- rock salt InP (Fm-3m, no. 225), iron replacing indium, with 25% iron: rSCAN mean density of states in a window of roughly ±0.4 eV centred on E_F 0.498 states/eV per atom, degree of spin polarisation around E_F -10.60 %, total spin magnetic moment of the cell 3.505 Bohr magnetons, maximum spin magnetic moment on a single atom 3.201 Bohr magnetons
- Zr7C3N4 (C2/m, no. 12): SOGGA mean density of states in a window of roughly ±0.4 eV centred on E_F 0.264 states/eV per atom
- molybdenum phosphide Mo8P5 (Pm, no. 6): r2SCAN+SOC mean density of states in a window of roughly ±0.4 eV centred on E_F 0.529 states/eV per atom
- Y-Pd-Ga compound YPd5Ga (P4/mmm, no. 123), aluminum replacing gallium, 1 of 4 replaced: r2SCAN+SOC mean density of states in a window of roughly ±0.4 eV centred on E_F 0.357 states/eV per atom
- Pt16GaCu15 (R-3m): r2SCAN+SOC mean density of states in a window of roughly ±0.4 eV centred on E_F 0.458 states/eV per atom
- ZrTiMo2Si4 (Pmm2), neutral Si vacancy (next to 3 Mo, 6 Si, 2 Ti and 1 Zr), 32-atom cell: optPBE-vdW mean density of states in a window of roughly ±0.4 eV centred on E_F 0.761 states/eV per atom
- C15 NbCo2 (Fd-3m), V substituting for Co, 1 in 16: r2SCAN (remark: doubtful: the average over energy may be far from the value at the Fermi level itself, and can even change the other way) mean density of states in a window of roughly ±0.4 eV centred on E_F 1.347 states/eV per atom
- lanthanum rhodium oxide La3RhO7 (Cmcm, no. 63): PBEsol mean density of states in a window of roughly ±0.4 eV centred on E_F 0.409 states/eV per atom, Voigt–Reuss–Hill shear modulus 57.52 GPa, modulus of elasticity (Hill average) 149.2 GPa, maximum phonon frequency at Γ (simulation cell) 587.8 cm^-1, maximum spin magnetic moment on a single atom 0.882 Bohr magnetons, isotropic Poisson ratio (VRH) 0.297